Calculations on La2CsBr4Cl (space group C2/m) with HSE06+D3 yield a theoretical band gap of 0.76 eV.
With r²SCAN+rVV10, we obtain for Y(OH)Se (space group P3m1) a net magnetic moment of 0.00 μB/atom.
With HSE, we obtain for ZrYbO3 (space group R-3) a theoretical band gap of 1.96 eV.
With r²SCAN+rVV10, we obtain for MnNiO3 (space group P21/m) a largest atomic moment of 2.53 μB, a magnetisation of 0.00 T and a lead of parallel spins over the best other order of -27.9 meV per magnetic atom. Experiment gives MnNiO3 (R-3) an ordered moment of 2.2 μB (for Mn, neutron diffraction). Experiment gives MnNiO3 (ilmenite, R-3) a saturation magnetisation of 0.126 T (298 K).
With r²SCAN, we obtain for TcSr2NaO6 (space group P21/c) a net magnetic moment of 0.00 μB/atom.
Calculations on Nb2KO4 (space group Pmm2) with r²SCAN+rVV10 yield a formation energy of -2.63 eV/atom.
With HSE, we obtain for Zn2SeS (space group P63mc) a theoretical least direct gap of 2.63 eV.
Calculations on VK2AsO5 (space group Pm) (start: HSE06) with GW (G₀W₀@HSE06) yield a theoretical band gap of 3.71 eV.